DFT results

Calculations on a Ga atom (neighbours O at 1.84, 1.84 and 1.85 Å; H at 1.62 Å; nearest metal Ga at 3.11 Å; 1.62 Å from the defect) at an O vacancy holding one H (charge +1; as H on metal; the missing O was bonded to 1 In and 2 Ga; nearest metals Ga at 1.8 Å, In at 2.2 Å, Ga at 2.5 Å, Ga at 3.4 Å and Ga at 3.8 Å) in amorphous In-Ga-Zn oxide (In:Ga:Zn = 2:3:1) with r2SCAN ΔSCF (remark: not checked against measurements; a learned potential made the glass; without the cell's charged background, about 0.2 eV higher per unit of positive charge) yield a Ga 2p binding energy relative to the average for gallium in the defect-free film of -0.16 eV.